Calculated properties

HISS gives the Si-site vacancy in the interface region of SiO$_2$ on a 4H-SiC(1-100) substrate (4H-SiC side of interface 2, 1.1 Å deep, C_3O_1 site) (remark: one site in one model; a metastable level in HSE06; the defect moves or rebonds away from this site; includes a wider rearrangement of the stack; its rebonding leaves an atom further out short of a bond; a broken-symmetry spin state; the same calculation in HSE06 missed its lab check) an ε(0/-1) − E$_{VBM}$, 4H-SiC of 2.64 eV.